Calculated properties

Calculations on polar orthorhombic Hf<sub>0.5</sub>Zr<sub>0.5</sub>O<sub>2</sub> with both Si substitution (3.12% of cation sites) and uncompensated O-site vacancies (3.12% of O sites) (stress-free, one quasi-random Zr16Hf15SiO62 cell) with LDA (remark: not checked against measurements) yield a bulk modulus (Voigt–Reuss–Hill average) of 200 GPa and a Hill shear modulus, G<sub>H</sub> of 105 GPa.